Calculated properties

(1 1 0)-oriented TiAgCuAl surface in P4mm, No. 99, d_slab = 4.0 Å / TM / E_vac − EF 4.29 eV